Calculated properties

We ran r2SCAN meta-GGA on V<sub>4</sub>WPt<sub>5</sub> (P4/mmm) and found that its log moment slope with log volume is 4.30 and its hydrostatic bulk modulus is 220 GPa.
We ran HSE06 hybrid DFT on BaTiO3 (C2/c) and found that its calculated least direct gap is 4.98 eV and its calculated band gap with spin-orbit coupling is 4.86 eV. Measurements on BaTiO3 (P4mm) find a band gap of 3.25 eV. Measurements on BaTiO3 (tetragonal, P4mm) find a smallest direct gap of 3.05 eV (single crystal, 298 K, from k^2 extrapolation, optical absorption edge).
We ran r2SCAN+U on SrCaNiWO<sub>6</sub> (Pc) and found that its field gradient Vzz (Sr) is -4.03 ×10²¹ V/m², its field gradient's asymmetry (Sr) is 0.73, its quadrupole coupling size (Sr) is 29.7 MHz, its highest NQR line (Sr) is 4.73 MHz, its field gradient Vzz (Ca) is -1.87 ×10²¹ V/m² and its field gradient's asymmetry (Ca) is 0.38.
We ran r2SCAN meta-GGA on ScMg<sub>2</sub>Au<sub>3</sub> (P-3m1) and found that its reflectance (450 nm) is 57 %, its reflectance (550 nm) is 64 %, its reflectance (633 nm) is 72 % and its reflectance (650 nm) is 74 %.
We ran r2SCAN shifted to the HSE06 gap on YPaV<sub>2</sub>O<sub>8</sub> (I-4m2) and found that its refractive index at 589 nm (across c) is 2.88 and its refractive index at 589 nm (along c) is 2.85.
When CaZnOSe (Pca21) is calculated with r2SCAN shifted to the HSE06 gap, the refractive index at 589 nm (along a) is 2.28, the refractive index at 589 nm (along b) is 2.23 and the refractive index at 589 nm (along c) is 2.34.
We ran r2SCAN meta-GGA on CeNH (F-43m) and found that its energy of formation is -1.20 eV/atom.
We ran r2SCAN meta-GGA on CuGa<sub>2</sub>O<sub>4</sub> (copper(II) gallate) (I4<sub>1</sub>/amd) and found that its electron density of states mass is 4.4 m_e, its effective density of conduction states at 300 K is 2.3e+20 per cm³, its distance to the next conduction band of its spin is 0.00 eV, its hole mass is 2.3 m_e, its hole density of states mass is 8.7 m_e and its effective density of valence states at 300 K is 6.5e+20 per cm³.
We ran r2SCAN meta-GGA on YCuAgSi<sub>2</sub> (I-4m2) and found that its unscreened plasma energy of free electrons is 4.58 eV, its least unscreened plasma energy over polarisations is 4.31 eV, its lowest plasmon is 15.39 eV, its interband onset is 0.37 eV, its sunlight absorbed by an opaque piece is 46 % and its daylight through a 10 nm film is 31 %.
We ran r2SCAN meta-GGA on cadmium selenochromite spinel and found that its electrons per atom (filled shells, Cd 4d) is 10, its band centre from the valence band top (filled shells, Cd 4d) is -8.45 eV, its electrons per atom (filled shells, Cr 3d) is 4.7, its band centre from the valence band top (filled shells, Cr 3d) is -2.10 eV, its electrons per atom (filled shells, Se 4p) is 4.8 and its band centre from the valence band top (filled shells, Se 4p) is -2.71 eV.
When CaGa<sub>6</sub> (P4/mmm) is calculated with r2SCAN meta-GGA, the states at the Fermi level per eV per atom of its element (Ca 3d) is 0.44, the states at the Fermi level per eV per atom of its element (Ga 4s) is 0.036 and the states at the Fermi level per eV per atom of its element (Ga 4p) is 0.20.
We ran r2SCAN meta-GGA on LaFe<sub>5</sub>Ga<sub>7</sub> (Imm2) and found that its mean Bader charge (La) is 1.36 e, its mean Bader charge (Fe) is -0.03 e and its mean Bader charge (Ga) is -0.17 e.
We ran r2SCAN meta-GGA on Mn<sub>2</sub>CoSb (Imm2) and found that its energy of formation is 0.00 eV/atom.
When Ni<sub>3</sub>Cu (P-6m2) is calculated with r2SCAN meta-GGA, the interband ε2 (3 eV) is 9.8 and the interband ε2 (5 eV) is 4.5.
We ran r2SCAN meta-GGA on HfIrAu (I4mm) and found that its resistivity times mean free path along worst axis is 35.0 ×10⁻¹⁶ Ω m².
When Ta<sub>3</sub>SiS<sub>6</sub> (P6<sub>3</sub>/mcm) is calculated with HSE06 hybrid DFT, the calculated band gap with spin-orbit coupling is 0.00 eV.
We ran r2SCAN meta-GGA on CoPtSn4 (P4/mmm) and found that its reflectance (450 nm) is 54 %, its reflectance (550 nm) is 57 %, its reflectance (633 nm) is 56 % and its reflectance (650 nm) is 55 %.
When Mg<sub>2</sub>TiSnO<sub>6</sub> (R3) is calculated with r2SCAN meta-GGA, the electron density of states mass is 3.9 m_e, the effective density of conduction states at 300 K is 1.9e+20 per cm³, the distance to the next conduction band is 0.43 eV, the hole mass is 4.4 m_e, the hole density of states mass is 13 m_e and the effective density of valence states at 300 K is 1.1e+21 per cm³.
We ran r2SCAN meta-GGA on Y<sub>2</sub>Zr<sub>2</sub>O<sub>5</sub>S<sub>2</sub> (I4/mmm) and found that its mean Bader basin volume (Y) is 13.2 Å³, its mean Bader basin volume (Zr) is 11.0 Å³, its mean Bader basin volume (O) is 16.2 Å³ and its mean Bader basin volume (S) is 25.1 Å³.
When NbCo<sub>2</sub>Ni (R-3m) is calculated with r2SCAN meta-GGA, the net moment is 0.24 μB/atom.
When CuAuAl<sub>2</sub>Te<sub>4</sub> (I-4) is calculated with r2SCAN+rVV10, the electron density of states mass is 0.12 m_e, the effective density of conduction states at 300 K is 1e+18 per cm³, the distance to the next conduction band is 0.57 eV, the hole mass is 0.58 m_e, the hole density of states mass is 0.85 m_e and the effective density of valence states at 300 K is 2e+19 per cm³.
We ran HSE06 hybrid DFT on LiCaMnCl<sub>5</sub> (C2/c) and found that its sizes of the largest moments within atomic spheres (Mn) is 4.35 μB.
We ran r2SCAN meta-GGA on LaSc<sub>2</sub>Al<sub>3</sub> (P4/mmm) and found that its plasma frequency is 3.26 eV, its rms Fermi velocity is 4.16 ×10⁵ m/s, its resistivity times mean free path is 20.1 ×10⁻¹⁶ Ω m², its lowest plasma frequency is 2.11 eV, its highest plasma frequency is 3.71 eV and its resistivity times mean free path along best axis is 15.8 ×10⁻¹⁶ Ω m².
We ran r2SCAN+rVV10 on HgICl<sub>2</sub> (P-1) and found that its electron mass (along a) is 0.036 m_e, its electron mass (along b) is 13 m_e and its electron mass (normal to the ab plane) is 26 m_e.